Computed values

* beta-SiC, lithium in an interstitial position (Li_i), defects of charge +1, ignoring scattering from mobile carriers: r2SCAN + T-matrix and Boltzmann transport (remark: this method missed its lab check on dopants that give free carriers; the defect's scattering is probably a little low; may not be converged in the phonon mesh) lattice thermal conductivity at 300 K (1e17 defects/cm³) 505 W/(m K), lattice thermal conductivity at 300 K (1e18 defects/cm³) 503 W/(m K), lattice thermal conductivity at 300 K (1e19 defects/cm³) 487 W/(m K), lattice thermal conductivity at 300 K (1e20 defects/cm³) 395 W/(m K), lattice thermal conductivity at 300 K (1e21 defects/cm³) 231 W/(m K)
* wurtzite AlN (space group P63mc), beryllium replacing aluminum (BeAl), defects of charge -1 at 1×10²⁰ cm⁻³, no scattering by free electrons or holes, mean over crystal directions: HSE06 (partly with r2SCAN force constants) + T-matrix and Boltzmann transport (remark: the same calculation in r2SCAN missed its lab check on dopants that give free carriers; the defect's scattering is probably a little low) lattice thermal conductivity at 300 K (free paths limited by boundaries to 20 nm) 31.8 W/(m K), lattice thermal conductivity at 300 K (free paths limited by boundaries to 100 nm) 78.1 W/(m K), lattice thermal conductivity at 300 K (free paths limited by boundaries to 1000 nm) 162 W/(m K)
* ZnInGaO4 (space group R3m), Be on Ga's site, ordered model, charge -1, no free-carrier scattering, 1e20 defects/cm³: r2SCAN + T-matrix and Boltzmann transport (remark: this method missed its lab check on dopants that give free carriers; the defect's scattering is probably a little low; the real, disordered material conducts heat much less well) lattice thermal conductivity at 300 K (perpendicular to c) 22.8 W/(m K), lattice thermal conductivity at 300 K (along c) 17.8 W/(m K)
* monoclinic Ga2O3, chlorine replacing oxygen (ClO), O site (CN = 3, two octahedral Ga neighbors), defect charge +1, defect density 1e20 cm^-3, carrier scattering of phonons excluded, mean over crystal directions: r2SCAN + T-matrix and Boltzmann transport (remark: this method missed its lab check on dopants that give free carriers; the defect's scattering is probably a little low) lattice thermal conductivity at 300 K (with only the defect's force-constant change) 16.9 W/(m K)
* α-Al2O3 (space group R-3c), Nb on Al's site, charge +2, no free-carrier scattering, averaged over directions: PBEsol (partly with r2SCAN force constants) + T-matrix and Boltzmann transport (remark: the same calculation in r2SCAN missed its lab check on dopants that give free carriers; the defect's scattering is probably a little low; may not be converged in the phonon mesh) lattice thermal conductivity at 300 K (1e17 defects/cm³) 36.4 W/(m K), lattice thermal conductivity at 300 K (1e18 defects/cm³) 36.2 W/(m K), lattice thermal conductivity at 300 K (1e19 defects/cm³) 34.5 W/(m K), lattice thermal conductivity at 300 K (1e20 defects/cm³) 26.2 W/(m K), lattice thermal conductivity at 300 K (1e21 defects/cm³) 12.9 W/(m K)
* cubic BN, silicon in an interstitial position (Si_i), zero net charge: HSE06 (partly with r2SCAN force constants) + T-matrix and Boltzmann transport (remark: the same calculation in r2SCAN missed its lab check; from a small supercell, whose images affect the defect strongly) lattice thermal conductivity at 300 K (1e17 defects/cm³) 900 W/(m K), lattice thermal conductivity at 300 K (1e18 defects/cm³) 856 W/(m K), lattice thermal conductivity at 300 K (1e19 defects/cm³) 625 W/(m K), lattice thermal conductivity at 300 K (1e20 defects/cm³) 246 W/(m K)
* MgO (space group Fm-3m), iron in an interstitial position (Fe_i), q = +2, S = 4/2, without phonon–carrier scattering, n_def = 1×10²⁰ cm⁻³: HSE06 (partly with r2SCAN force constants) + T-matrix and Boltzmann transport (remark: the same calculation in r2SCAN missed its lab check on dopants that give free carriers; the defect's scattering is probably a little low; leaves out scattering by the defect's spin or reorientation) lattice thermal conductivity at 300 K (free paths limited by boundaries to 20 nm) 13.9 W/(m K), lattice thermal conductivity at 300 K (free paths limited by boundaries to 100 nm) 19.8 W/(m K), lattice thermal conductivity at 300 K (free paths limited by boundaries to 1000 nm) 24.9 W/(m K)
* bixbyite In2O3, oxygen vacancies, zero net charge: r2SCAN + T-matrix and Boltzmann transport (remark: this method missed its lab check; a lower structure may have been missed; this charge state may not be the stable one) lattice thermal conductivity at 300 K (1e17 defects/cm³) 13.4 W/(m K), lattice thermal conductivity at 300 K (1e18 defects/cm³) 13.3 W/(m K), lattice thermal conductivity at 300 K (1e19 defects/cm³) 12.6 W/(m K), lattice thermal conductivity at 300 K (1e20 defects/cm³) 9.68 W/(m K), lattice thermal conductivity at 300 K (1e21 defects/cm³) 5.49 W/(m K)
* beta-Si3N4 (space group P63/m), beryllium replacing silicon (BeSi), defects of charge -2 at 1×10²⁰ cm⁻³, no scattering by free electrons or holes, mean over crystal directions: HSE06 (partly with r2SCAN force constants) + T-matrix and Boltzmann transport (remark: the same calculation in r2SCAN missed its lab check on dopants that give free carriers; the change in the bonds probably reaches beyond the atoms calculated; this method makes the pure crystal's conductivity far too high) lattice thermal conductivity at 300 K (with only the defect's mass change) 178 W/(m K)
* c-BAs, germanium replacing boron (GeB), +1 charge state, 1 × 10²⁰ defects per cm³, excluding phonon scattering by free carriers: r2SCAN + T-matrix and Boltzmann transport (remark: this method missed its lab check on dopants that give free carriers) lattice thermal conductivity at 300 K (free paths limited by boundaries to 20 nm) 19.5 W/(m K), lattice thermal conductivity at 300 K (free paths limited by boundaries to 100 nm) 55.9 W/(m K), lattice thermal conductivity at 300 K (free paths limited by boundaries to 1000 nm) 120 W/(m K)
* wurtzite BeO (space group P63mc), interstitial H, charge -1, no free-carrier scattering, 1e20 defects/cm³, averaged over directions: HSE06 (partly with r2SCAN force constants) + T-matrix and Boltzmann transport (remark: the same calculation in r2SCAN missed its lab check on dopants that give free carriers; the defect's scattering is probably a little low) lattice thermal conductivity at 300 K (with only the defect's force-constant change, as if it had no mass) 209 W/(m K)
* alpha-GaN, calcium replacing gallium (CaGa), defects of charge -1 at 1×10²⁰ cm⁻³, no scattering by free electrons or holes, mean over crystal directions: r2SCAN + T-matrix and Boltzmann transport (remark: this method missed its lab check on dopants that give free carriers) lattice thermal conductivity at 300 K (with only the defect's mass change) 191 W/(m K)